At the DFT-PBEsol level, Zn2GeO4 (R-3) shows a formation energy of -1.60 eV per atom.

At the BEEF-vdW level, a (11-20) thin film of MgSn2As2 (approximately 8 Å thick, indexed in the ordered unit cell, with Pb on the outermost Sn sites) shows a valence band maximum below the vacuum level of 4.64 eV.

According to r2SCAN+D3(BJ), Zr at the Hf position in monoclinic HfTe3 (P2_1/m, monoclinic) (substitution level 1/8) has a length of lattice vector a of 5.882 Å, a b of 3.915 Å, a lattice parameter c of 10.19 Å, an average distance from the impurity site to the 8 nearest atoms of 3.009 Å and a relative change in mean atomic volume of 0.125 %.

According to DFT-PBEsol, AlGa3P2Sb2 (Pm) has a Voigt–Reuss–Hill shear modulus of 36.94 GPa, a VRH Young's modulus of 93.21 GPa, a Γ-point frequency of the computational cell's topmost phonon branch of 395.0 cm^-1, an energy of mixing ΔE_mix (reference states: Ga2PSb and Al2PSb, both in space group Pmn21) of -12.83 meV/atom, a Poisson's ratio (Voigt–Reuss–Hill average) of 0.262 and an empirically estimated Vickers hardness of 5.578 GPa.

At the DFT-PBEsol level, IrCo2Ni2Al5 (P4mm) shows a D(E) averaged from about 0.2 eV below to about 0.2 eV above EF of 0.429 states/eV per atom, a spin polarisation in the vicinity of the Fermi level of 15.50 % and a largest local spin magnetic moment μ_spin of 0.537 μ_B.

At the DFT-PBEsol level, P at the O position (next to 1 Ge and 1 Hf) in trigonal Sr3HfGe2O9 (P-3m1, trigonal) (substitution level 1/27) shows a ΔE_sub of 7.68 eV.

At the DFT-PBEsol level, NaTmS2 (R-3m) shows a formation energy of -1.70 eV per atom.

According to HSE12s, the (11-20) surface of Hf3ZrN3 (R3m) (8.0 Å film) (remark: doubtful: it includes the strain energy of another functional's geometry) has a surface energy σ of 2.50 J/m2.